Crystal  Space group  Case  Functional  Remark  Result
BaCaCrF₇  P2/c, No. 13  (001) slab, terminated by 3 F, with Ba beneath  r2SCAN+U  -  F surface-atom displacement along the outward normal, referenced to the slab center -0.03 Å
theta-Al2O3  C2/m  Mg on Al's site next to a vacancy of Al  HSE06 hybrid DFT  the host may rearrange around Mg_Al–v_Al(+1); Mg_Al–v_Al can rearrange into a lower defect  (+1/-1) CTL above the VBM 1.03 eV; (+1/-1) CTL below the CBM 5.54 eV